Os (P63/mmc), Mn on Os's site at the I2 stacking fault on (0001)
functional: r2SCAN
remark: this method missed its lab check
Δγ per 1% of sites (dilute random solution estimate): -17.3 mJ/m²